Computed values

r2SCAN + T-matrix and Boltzmann transport gives Se_C in 3C-SiC (charge +1, 1 unpaired electron, no free-carrier scattering, 1e20 defects/cm³) (remark: this method missed its lab check on dopants that give free carriers; the defect's scattering is probably a little low; leaves out scattering by the defect's spin or reorientation; may not be converged in the phonon mesh; sensitive to a small gap between the defect's levels) a lattice thermal conductivity at 300 K (with only the defect's force-constant change) of 334 W/(m K).